K2MgSiTe2S2 (No. 113)
functional: DFT-r2SCAN
bulk modulus K: 22 GPa

ScMo26 (No. 229)
functional: DFT-r2SCAN
bulk modulus K: 259 GPa

Hf4NbC4N (No. 87)
functional: DFT-r2SCAN
bulk modulus K: 265 GPa

PbSc2ZrS6 (No. 12)
functional: r2SCAN+rVV10
bulk modulus K: 49 GPa

GaTa52Se27 (No. 1)
functional: r2SCAN+D4
bulk modulus K: 67 GPa

MgCu4In (F-43m)
functional: DFT-r2SCAN
bulk modulus K: 114 GPa

Nb20Co3Pt6Si (No. 6)
functional: DFT-r2SCAN
bulk modulus K: 213 GPa

In4As3Se (No. 121)
functional: r2SCAN+rVV10
bulk modulus K: 51 GPa

Ta6In3C4 (No. 187)
functional: DFT-PBEsol
bulk modulus K: 196 GPa

CaRhO3 (R-3)
functional: DFT-r2SCAN
bulk modulus K: 148 GPa

CsGa2RuO6 (No. 63)
functional: r2SCAN+rVV10
bulk modulus K: 66 GPa

LaBi3O6 (No. 206)
functional: DFT-r2SCAN
bulk modulus K: 111 GPa